Computed values

When the splitting of adsorbed Rh(cod) into adsorbed Rh(cyclo[CCH₂CH₂CHCHCH₂CH₂CH]) and adsorbed H on rhodium(100) (cod: 1,5-cyclooctadiene) is calculated with rev-vdW-DF2, the carbon-hydrogen distance in the activated complex (bond being broken) is 1.44 Å, the magnitude of the imaginary vibrational wavenumber at the saddle point, slab kept rigid is 485 cm⁻¹, the net Bader charge of the adsorbate at the transition state is -0.06 e and the ZPE difference between transition state and initial state is -0.23 eV.
When a Cl atom (in Cl3OW; bonded to W) of reacted WOCl4 (split into Cl3OW (on Mo) and Cl (on Mo)) on bare Mo(110) (coverage 0.89 per nm²) is calculated with r²SCAN ΔSCF on r²SCAN+rVV10 geometries (remark: its lab check passed, but had no case like this; other products may be lower), the Cl 2p3/2 binding energy (referenced to the Fermi level, calibrated to one measured line) is 198.55 eV.
We ran r²SCAN+rVV10 on a t-Hf₀.₅Zr₀.₅O₂ (101) slab in vacuum (P42/nmc, 6 cation layers) (indexed on a 3.6 × 3.6 × 5.2 Å cell, Hf and Zr in alternate planes, bare, 1 Ba for Hf and 1 O vacancy per 45 Å² cell, dopants in the second cation layer) (remark: not checked against measurements; the doped film is only metastable) and found that its ECN_av(Ba) is 7.9, its mean distance from Ba to its bonded neighbours is 2.576 Å, its mean QTAIM charge of Ba is 1.54 e, its minimum distance between Ba and the oxygen vacancy is 4.08 Å and its average change in host bond vectors far from the dopant sites is 0.06 Å.
When a hydrogen–magnesium defect pair (Hᵢ–Mg_B) in boron nitride (F-43m) (charge 0, nearly C3v symmetry, local vibrational mode: the only one, mainly a stretch of N-H) is calculated with r2SCAN, the KE(defect H)/KE(mode) is 0.94, the squared amplitude of the normalised mass-weighted eigenvector on one N atom at a distance of 0.99 Å from the defect H is 0.06 and the angle between ⟨111⟩ and the displacement of the defect H atom is 0 deg.
We ran PBE0-D3(BJ) on r²SCAN+rVV10 geometries on the reaction Na-O + H2 → Na-H + H-O of one molecule with one Na-O bond in amorphous Na₂Si₂O₅ network (lowest among the bonds of this kind examined) (remark: barely checked against measurements; a learned potential made the glass; probably about 0.2 eV too low, to judge by coupled cluster on molecules; the search is unsure in glasses with a metal; the attacked bond doesn't fully break) and found that its TS energy (relative to the isolated molecule and bare glass) is 0.83 eV.
We ran r2SCAN on H trapped at a vacancy of N in Ta5N6 (P63/mcm) (H next to 4 Ta) (remark: the real crystal is probably full of vacancies, unlike this ideal one) and found that its shortest hydrogen-tantalum distance is 1.91 Å and its d(H–V_N) with the vacancy at the nearest ideal N site is 0.69 Å.
We ran r²SCAN on HSE06 geometries on a phosphorus–boron defect pair (P_Si–B_Si) in sinoite (disilicon dinitride oxide) (charge +1, spin 1/2, about C1 symmetry, nucleus: O with 1 B at 1.43 Å and 1 Si at 1.62 Å, 2.47 Å from the atom with the most spin) (remark: not fully relaxed) and found that its electric quadrupole interaction constant eQV_zz/h of O-17 is -6.33 MHz and its N↑ − N↓ in the atom's Voronoi cell is 0.062 electrons.
We ran r²SCAN+rVV10 on a surface Zn atom (bonded to 4 O; 1.3 Å below the adsorbate-free surface's top heavy atom) beside the adsorbed product of the step O-H* + Sn(OMe)4 → O-Sn(OMe)3* + MeOH on hydroxyl-covered wurtzite-type ZnO(0001) bearing 5.6 bridge-bonded OH groups per square nanometer (adsorbate coverage of 0.92 per nm²) (remark: the slab has an unscreened polarization field; the product may have lower forms) and found that its shortest Zn–O bond length is 1.95 Å and its distance from Zn to its farthest bonded O neighbor is 2.13 Å.
We ran ωB97M-V with measured sublimation enthalpies on the reaction Ni(dmap)2(g) + 2 SiH4(g) → Ni(s) + 2 SiH3OCH(CH2N(CH3)2)(CH3)(g) + H2(g) (dmap: 1-dimethylamino-2-propoxide) (remark: this method missed its lab check) and found that its heat of reaction at 298 K (ΔH) is -2.42 eV.
When the band of the antisymmetric Hf-Cl stretch of Cl bonded to Hf (one mode per cell) at the reacting site before the step O-HfCl3* + H2Se → O-HfCl2(SeH)* + HCl (earlier: HfCl4 binds at O-H and loses Cl as HCl) on hydroxylated α-cristobalite SiO₂(101) (single silanols, 4.9 OH/nm²) (in-plane cell area of 1.6 nm²) is calculated with PBEsol (remark: not checked against measurements; less sure, as it couples to atoms that were held; rough, from few k-points), the in-plane IR intensity per cell (x + y) is 140 km/mol.
We ran ωB97M-V//ωB97X-D3(BJ) on the gas-phase conversion of MoOCl₃ to MoO(HCOO)Cl₂ via protonolysis by HCOOH with release of HCl and found that its Eckart κ(T) for the highest transition state at T = 100 °C is 1, its Eckart κ(T) for the highest transition state at T = 200 °C is 1, its Eckart κ(T) for the highest transition state at T = 300 °C is 1 and its Eckart κ(T) for the highest transition state at T = 400 °C is 1.
We ran a mean-field microkinetic model on RPBE//rev-vdW-DF2 (worse than guessing on published processes) on thermal CpCo(CO)2/H₂O ALD of Co on Co(0001) (doses: 10 Pa for 2 s then 100 Pa for 10 s, with 5 s purges) (remark: this model missed its lab check; the model has no sink for the precursor's carbon, so any that stays limits growth; no growth of Co, with solid C favoured; that may be false, as this functional puts deposition too far uphill) and found that its net areal density of Co atoms added per cycle at 100 °C is 0.0098 atoms/nm², its net areal density of Co atoms added per cycle at 200 °C is 0.011 atoms/nm² and its net areal density of Co atoms added per cycle at 300 °C is 0.059 atoms/nm².
We ran r2SCAN on an O atom (bonded to 3 Ga; 3.74 Å from the defect) at an O vacancy holding two H (charge +2; as one H on metal and a hydroxyl; the missing O was bonded to 1 In and 2 Ga; nearest metals Ga at 1.8 Å, Ga at 1.9 Å, In at 2.5 Å, Ga at 3.2 Å and Ga at 3.6 Å) in amorphous indium gallium oxide with an atomic In:Ga ratio of 1:5 (remark: such values missed their lab check; a learned potential made the glass) and found that its C_Q (e²qQ/h) of ¹⁷O is 5.68 MHz and its η (EFG) is 0.56.
We ran PBEsol on P21/c ZrO₂ with 6.25% of the cations replaced by Ca and 12.5% by Nb (fully relaxed Zr₂₆Nb₄Ca₂O₆₄ supercell, one special quasi-random structure) (remark: not checked against measurements) and found that its total energy difference with respect to the polar Pca2_1 polymorph is -64.2 meV per formula unit.
When an yttrium–tantalum defect pair (Y_Zr–Ta_Hf) in HZO (Pc) (polar orthorhombic phase, Hf and Zr in alternate (001) planes, charge -1, spin 1/2, about C1 symmetry, nucleus: Ta with 7 O at 1.95 to 2.29 Å, part of the defect and with the most spin) is calculated with DD-PBE0 on HSE06 geometries, the N↑ − N↓ in the atom's Voronoi cell is 0.675 electrons.
We ran PBEsol on r²SCAN geometries on gold on the titanium site (Au_Ti) in titanium diboride (P6/mmm) (rich limits from the elemental reference phases or the onset of spontaneous vacancy formation, neglecting secondary compound phases) (remark: not checked against measurements; may not be converged with the cell's size) and found that its dissolution energy of Au from bulk Au (Ti-rich) is 7.50 eV and its dissolution energy of Au from bulk Au (B-rich) is 4.11 eV.
When the removal of one surface atom as GeF(g) on Ge(111), with one H on each top Ge atom, after replacing 2.4 H per nm² by F (1.25 nm² cell) is calculated with rev-vdW-DF2//r²SCAN+rVV10 (remark: not checked against measurements; an upper bound), the energy required for removal at the least strongly held site found, any ligands being taken from the surface is 3.98 eV.
We ran r²SCAN on r²SCAN+rVV10 geometries on a Si atom (in H6NSi2; bonded to 3 H and N; one of 2 alike) of reacted trisilylamine (split into SiH3 (on Ge) and H6NSi2 (on Si)) on bare Si0.5Ge0.5(100), with buckled dimers (p(2×2)) (coverage 0.82 per nm²) (remark: one random arrangement of the alloy; other products may be lower) and found that its Si Bader charge (ground state) is 2.72 e, its Bader atomic charge q(Si) in the core-hole final state, hole charge counted is 2.09 e, its core-hole-induced increase in the adsorbate's Bader electron count (overestimates CT) is 0.16 and its range (max − min) of Si 2p3/2 shifts over like atoms in the initial-state approximation is 0.07 eV.
When a Zn atom (bonded to 4 O; 2.36 Å from the defect) at two interstitial H from a split H2 (charge 0; as one H on metal and a hydroxyl; the metals nearest to either H are Zn at 1.6 Å, Zn at 2.4 Å, Zn at 2.4 Å, Zn at 2.5 Å and In at 2.6 Å) in amorphous indium zinc oxide with an atomic In:Zn ratio of 1:2 is calculated with r2SCAN (remark: such values missed their lab check; a learned potential made the glass), the zinc-67 quadrupolar coupling C_Q is 17.9 MHz and the η (EFG) is 0.44.
When gaseous PCl2(NHMe) (name: dichloro(methylamino)phosphine) is calculated with binary-encounter-Bethe (BEB) theory on G0W0 levels//ωB97X-D3(BJ) (remark: not checked against measurements), the kiz (Maxwellian, Te = 2 eV) is 3.8e-16 m³/s, the kiz (Maxwellian, Te = 3 eV) is 3.3e-15 m³/s, the kiz (Maxwellian, Te = 5 eV) is 2.2e-14 m³/s and the kiz (Maxwellian, Te = 10 eV) is 1.1e-13 m³/s.
When an O atom (bonded to 2 In and 2 Ga; 3.33 Å from the defect) at an O vacancy holding two H (charge +2; as one H on metal and a hydroxyl; the missing O was bonded to 1 In, 1 Ga and 2 Zn; nearest metals Zn at 1.9 Å, Zn at 2.0 Å, Ga at 2.2 Å, In at 2.4 Å and Ga at 3.5 Å) in amorphous multicomponent oxide with In, Ga and Zn cations in a mole ratio of 1:4:1 is calculated with LAK on r²SCAN geometries (remark: such values missed their lab check; a learned potential made the glass; the structure isn't a minimum in HSE06), the C_Q (e²qQ/h) of ¹⁷O is -2.52 MHz.
When gaseous NiF(dmamp) (name: (1-dimethylamino-2-methyl-2-propoxo)fluoronickel) is calculated with G0W0@ωB97X-D3(BJ)//ωB97X-D3(BJ) (remark: not checked against measurements), the EB of occupied level 13 (numbered from the HOMO, degenerate levels grouped) is 12.2 eV, the EB of occupied level 14 (numbered from the HOMO, degenerate levels grouped) is 12.4 eV, the EB of occupied level 15 (numbered from the HOMO, degenerate levels grouped) is 12.5 eV, the EB of occupied level 16 (numbered from the HOMO, degenerate levels grouped) is 12.5 eV, the EB of occupied level 17 (numbered from the HOMO, degenerate levels grouped) is 12.6 eV and the EB of occupied level 18 (numbered from the HOMO, degenerate levels grouped) is 13.0 eV.
We ran RPBE molecular dynamics on one impact of a neutral 25 eV Ar atom on fluorinated monoclinic HfO2(-111), with 18.3 F per nm², after adding 3.1 HF per nm² (incident along the normal, aimed at a point 0.1 Å from the highest Hf atom, on a line that passes 0.82 Å from F 1.7 Å above the top and 0.10 Å from Hf at the top, slab at 0 K) (remark: not checked against measurements; one trajectory, not a mean) and found that its number of bonds of the slab remaining broken among retained atoms, after relaxation is 2 and its number of bonds formed in the slab between the remaining atoms after relaxation is 2.
When an O atom (bonded to 1 In and 3 Zn; 2.53 Å from the defect) at an O vacancy holding one H (charge -1; as H on metal; the missing O was bonded to 2 In and 2 Zn; nearest metals Zn at 1.5 Å, In at 1.7 Å, Zn at 2.1 Å, In at 2.5 Å and In at 3.5 Å) in amorphous multicomponent oxide with In, Ga and Zn cations in a mole ratio of 2:1:3 is calculated with r2SCAN (remark: not checked against measurements; a learned potential made the glass; it may ionize in a larger cell; metals trap two of the electrons, and in HSE06 such forms are almost never as stable as charge +1; without the cell's charged background, about 0.2 eV higher per unit of positive charge; with the core hole its sign may differ), the O 1s XPS binding energy shift (initial-state approximation) referenced to the mean of all O sites in the defect-free film is 0.37 eV and the initial-state O 1s core-level binding energy shift relative to the same atom in the defect-free structure is 0.00 eV.